Computed values

LAK on r2SCAN geometries predicts that an O atom (bonded to 3 Ga; 2.77 Å from the defect) at an O vacancy holding one H (charge +1; as H on metal; the missing O was bonded to 1 In, 1 Ga and 2 Zn; nearest metals Ga at 1.9 Å, Zn at 2.4 Å, Zn at 2.5 Å, In at 2.8 Å and Ga at 3.3 Å) in InGaZnO4 quenched into the amorphous state at 270 K ps⁻¹ (remark: such values missed their lab check; a learned potential made the glass) has a C_Q(¹⁷O) of 4.64 MHz.